Calculated properties

crystal; space group; system; theory; result
GaAlBi2; P3m1; (11-20) surface, 4.5 Å film; PBE+D3; ionization potential (IP) 4.77 eV
CuAu-ordered In₀.₅Al₀.₅As; -; neutral native As interstitial, 32-atom supercell, referenced to the pure elements; PBEsol; E_f 2.68 eV